[r2SCAN molecular dynamics] bromine-modified silicon (100) (starting surface: clean, p(2×2) asymmetric dimers, amount added: 3.4 atoms/nm²), recoil ejection of SiBr from the surface, kick along the outward normal to the group SiBr as a whole, which has 3 Si-Si bonds to the surface and whose Si lies 2.08 Å below the highest atom, 1.18 nm² cell at 0 K, one trajectory after a recoil of 17.28 eV: net spin moment inside the atomic spheres of the SiBr at 77.08 fs = 0.24 μ_B, net spin moment inside the atomic spheres of the SiBr at 90.42 fs = 0.27 μ_B, net spin moment inside the atomic spheres of the SiBr at 103.6 fs = 0.29 μ_B